Within r2SCAN+rVV10, the band of the Si-C stretch of CH3 bonded to Si (mixed with the wag of SiH2 bonded to C and Ge; one mode per cell) at the reacting site after the step SiH3CH3(g) → SiH2CH3* + H* (at the two atoms of one dimer (bare Ge and bare Ge)) on otherwise H-terminated Si(001)-2×1 (cell area 2.4 nm²) (remark: the product may have lower forms) is found to have a harmonic normal-mode frequency of 710 cm⁻¹ and a harmonic frequency of the deuterated isotopologue (D replacing H) of 632 cm⁻¹.